Simulation summary

When the (101) surface of tetragonal CaCu2P2 (calcium copper phosphide) (space group I4/mmm) (terminated by a half-occupied layer of Ca, with Cu beneath) is calculated with r2SCAN meta-GGA, the γ_surf is 0.9 J m-2. When a random alloy of Co0.5Rh0.5Ga (space group Pm-3m) is calculated with r2SCAN meta-GGA, the energy of mixing is 12.7 meV per atom, the alloy interaction parameter is 0.102 eV per shared site, the density is 9.83 g/cm3 and the departure of the cell volume from Vegard's law (positive if larger) is 1.2 %. When substitutional Li on the Mg site (Li_Mg) in tetragonal MgBeSi2P4 (space group I-4) (defect formation energy minimized over growth conditions) is calculated with r2SCAN with HSE06 band edges (remark: further charges may be stable), the defect formation energy with EF halfway between the VBM and CBM is 0.66 eV. When P on S's site in GaS (space group P-6m2) (site 2i at 2/3 1/3 0.15) is calculated with r2SCAN+rVV10 with HSE06 band edges, the ZPL position for electron capture by a center of charge 0 is 1.87 eV, the lattice relaxation energy for electron capture by the 0 charge state is 0.35 eV, the mean energy of the phonons coupled to electron capture by a center of charge 0 is 25 meV, the HR factor S, lower limit (e⁻ capture, charge state 0) is 13.8, the classical barrier for electron capture by multiphonon emission at a center of charge 0 is 1.63 eV and the emission peak energy for radiative electron capture in charge state 0 is 1.52 eV.